Mn2SiO6 [Pnnm] was studied in LDA+U, by the generalised Bloch theorem, where its gain of a spin spiral over the lowest collinear order, by the generalised Bloch theorem equals 2.2 meV per magnetic atom and its period of the spin spiral, by the generalised Bloch theorem equals 9 Å.

FeZnGa [P-3m1] was studied in LDA, by the generalised Bloch theorem, where its gain of a spin spiral over the lowest collinear order, by the generalised Bloch theorem equals 0.0 meV per magnetic atom.

spinel Ni2GeO4 was studied in LDA+U, by the generalised Bloch theorem, where its gain of a spin spiral over the lowest collinear order, by the generalised Bloch theorem equals 0.7 meV per magnetic atom and its period of the spin spiral, by the generalised Bloch theorem equals 10 Å.

Ni3TeO6 [R3] was studied in LDA+U, by the generalised Bloch theorem, where its gain of a spin spiral over the lowest collinear order, by the generalised Bloch theorem equals 0.0 meV per magnetic atom.

Within LDA+U, by the generalised Bloch theorem, VO2 [I4_1/amd] is found to have a gain of a spin spiral over the lowest collinear order, by the generalised Bloch theorem of 0.0 meV per magnetic atom.

Within LDA+U, by the generalised Bloch theorem, cubic CrN is found to have a gain of a spin spiral over the lowest collinear order, by the generalised Bloch theorem of 0.0 meV per magnetic atom.

V2MgO3 [I4/mmm] was studied in LDA+U, by the generalised Bloch theorem, where its gain of a spin spiral over the lowest collinear order, by the generalised Bloch theorem equals 15.3 meV per magnetic atom and its period of the spin spiral, by the generalised Bloch theorem equals 4 Å.

Within LDA+U, by the generalised Bloch theorem, Cu2NaO2 [C2/m] is found to have a gain of a spin spiral over the lowest collinear order, by the generalised Bloch theorem of 0.8 meV per magnetic atom and a period of the spin spiral, by the generalised Bloch theorem of 13 Å.

Within LDA, by the generalised Bloch theorem, GaMnPd2 [I4/mmm] is found to have a gain of a spin spiral over the lowest collinear order, by the generalised Bloch theorem of 6.0 meV per magnetic atom and a period of the spin spiral, by the generalised Bloch theorem of 28 Å.